Q: What does r2SCAN meta-GGA give for Cr8Mn3ZnS16 (space group R3m)?
A: The vibrational Helmholtz free energy at 50 K is 46 meV per atom, the vibrational Helmholtz free energy at 100 K is 44 meV per atom, the vibrational Helmholtz free energy at 200 K is 33 meV per atom, the vibrational Helmholtz free energy at 298 K is 12 meV per atom, the vibrational Helmholtz free energy at 600 K is -92 meV per atom and the vibrational Helmholtz free energy at 1000 K is -289 meV per atom.

Task: estimate the r2SCAN meta-GGA result for LiEu2CN2Br3 (space group Fd-3m).
Answer: vibrational Helmholtz free energy at 50 K 53 meV per atom, vibrational Helmholtz free energy at 100 K 48 meV per atom, vibrational Helmholtz free energy at 200 K 26 meV per atom, vibrational Helmholtz free energy at 298 K -6 meV per atom, vibrational Helmholtz free energy at 600 K -142 meV per atom and vibrational Helmholtz free energy at 1000 K -378 meV per atom

Task: estimate the r2SCAN meta-GGA result for Bi2GeO5 (space group Cmc2_1).
Answer: vibrational Helmholtz free energy at 50 K 58 meV per atom, vibrational Helmholtz free energy at 100 K 55 meV per atom, vibrational Helmholtz free energy at 200 K 41 meV per atom, vibrational Helmholtz free energy at 298 K 19 meV per atom, vibrational Helmholtz free energy at 600 K -85 meV per atom and vibrational Helmholtz free energy at 1000 K -280 meV per atom

Task: estimate the r2SCAN meta-GGA result for ZnRhZr4 (space group P4/mmm).
Answer: vibrational Helmholtz free energy at 50 K 25 meV per atom, vibrational Helmholtz free energy at 100 K 21 meV per atom, vibrational Helmholtz free energy at 200 K -1 meV per atom, vibrational Helmholtz free energy at 298 K -34 meV per atom, vibrational Helmholtz free energy at 600 K -180 meV per atom and vibrational Helmholtz free energy at 1000 K -433 meV per atom

Q: What does r2SCAN meta-GGA give for argyrodite Li6O5PBr?
A: The vibrational Helmholtz free energy at 50 K is 78 meV per atom, the vibrational Helmholtz free energy at 100 K is 77 meV per atom, the vibrational Helmholtz free energy at 200 K is 69 meV per atom, the vibrational Helmholtz free energy at 298 K is 54 meV per atom, the vibrational Helmholtz free energy at 600 K is -25 meV per atom and the vibrational Helmholtz free energy at 1000 K is -183 meV per atom.

Q: What does r2SCAN meta-GGA give for SnZrO4 (space group Cmmm)?
A: The vibrational Helmholtz free energy at 50 K is 68 meV per atom, the vibrational Helmholtz free energy at 100 K is 67 meV per atom, the vibrational Helmholtz free energy at 200 K is 59 meV per atom, the vibrational Helmholtz free energy at 298 K is 44 meV per atom, the vibrational Helmholtz free energy at 600 K is -38 meV per atom and the vibrational Helmholtz free energy at 1000 K is -202 meV per atom.

Q: What does r2SCAN meta-GGA give for Mg3Ba2H10 (space group C2/m)?
A: The vibrational Helmholtz free energy at 50 K is 123 meV per atom, the vibrational Helmholtz free energy at 100 K is 121 meV per atom, the vibrational Helmholtz free energy at 200 K is 114 meV per atom, the vibrational Helmholtz free energy at 298 K is 103 meV per atom, the vibrational Helmholtz free energy at 600 K is 42 meV per atom and the vibrational Helmholtz free energy at 1000 K is -84 meV per atom.

Q: What does r2SCAN meta-GGA give for Sc2Ba3H2O5 (space group I4/mmm)?
A: The vibrational Helmholtz free energy at 50 K is 62 meV per atom, the vibrational Helmholtz free energy at 100 K is 60 meV per atom, the vibrational Helmholtz free energy at 200 K is 48 meV per atom, the vibrational Helmholtz free energy at 298 K is 28 meV per atom, the vibrational Helmholtz free energy at 600 K is -68 meV per atom and the vibrational Helmholtz free energy at 1000 K is -252 meV per atom.

Task: estimate the r2SCAN+U result for SrCr2O4 (space group Pmmn).
Answer: vibrational Helmholtz free energy at 50 K 70 meV per atom, vibrational Helmholtz free energy at 100 K 69 meV per atom, vibrational Helmholtz free energy at 200 K 62 meV per atom, vibrational Helmholtz free energy at 298 K 48 meV per atom, vibrational Helmholtz free energy at 600 K -30 meV per atom and vibrational Helmholtz free energy at 1000 K -189 meV per atom

Q: What does r2SCAN meta-GGA give for PdSb2O6 (space group P4_2/mnm)?
A: The vibrational Helmholtz free energy at 50 K is 70 meV per atom, the vibrational Helmholtz free energy at 100 K is 68 meV per atom, the vibrational Helmholtz free energy at 200 K is 60 meV per atom, the vibrational Helmholtz free energy at 298 K is 45 meV per atom, the vibrational Helmholtz free energy at 600 K is -37 meV per atom and the vibrational Helmholtz free energy at 1000 K is -200 meV per atom.

Q: What does r2SCAN meta-GGA give for beta-MnS (space group F-43m)?
A: The vibrational Helmholtz free energy at 50 K is 37 meV per atom, the vibrational Helmholtz free energy at 100 K is 34 meV per atom, the vibrational Helmholtz free energy at 200 K is 17 meV per atom, the vibrational Helmholtz free energy at 298 K is -11 meV per atom, the vibrational Helmholtz free energy at 600 K is -136 meV per atom and the vibrational Helmholtz free energy at 1000 K is -360 meV per atom.

Task: estimate the r2SCAN meta-GGA result for Mo3Bi10O24 (space group C2).
Answer: vibrational Helmholtz free energy at 50 K 55 meV per atom, vibrational Helmholtz free energy at 100 K 51 meV per atom, vibrational Helmholtz free energy at 200 K 35 meV per atom, vibrational Helmholtz free energy at 298 K 11 meV per atom, vibrational Helmholtz free energy at 600 K -101 meV per atom and vibrational Helmholtz free energy at 1000 K -306 meV per atom